Simulation summary

| Crystal | Case | Functional | Remark | Shortest nonbonded distance from adsorbate H to surface Pt [Å] | Largest change in C-H bond length on adsorption [Å] |
|---|---|---|---|---|---|
| SiH₃(NiPr₂)(ads) on clean Pt(111) | undissociated, 0.94 molecules/nm² | r²SCAN+rVV10 | at best metastable, as a reacted form is lower in r2SCAN+rVV10 | 2.42 | 0.013 |